Calculated properties

Compound	Space group	Method	Binding energy of a hydrogen-like donor [meV]	Orbital radius of a hydrogen-like donor [Å]	Static permittivity that screens a point charge
orthorhombic ZnAlAsSe	Pmm2	DFT (r2SCAN)	24.4	28.7	10.3